Formula & Case & Functional & Remark & Interatomic distance from Ge averaged over its first nearest neighbors (1NN) [Å] & Shortest nearest-neighbour bond length at the germanium atom [Å] & Longest Ge nearest-neighbor bond length [Å] & Ge displacement from the substitutional site [Å] & Mean nearest-neighbour distance at the substitution site in the pristine host [Å] & Mean lattice strain Δa/a on cell relaxation [%] \\
\hline
γ-InSe in space group R3m with Ge on 6.25% of its In sites, N(Ge) = 1.1×10²¹ cm⁻³ & bulk layered crystal, periodic array of neutral dopants, site beside 3 Se and 1 In (in its layer's upper half, along z), at the undoped r2SCAN+rVV10 lattice, site symmetry 3m & r2SCAN+rVV10 & not checked against measurements; another form is close in energy, and other methods may prefer it & 2.615 & 2.546 & 2.824 & 0.16 & 2.680 & -0.119 \\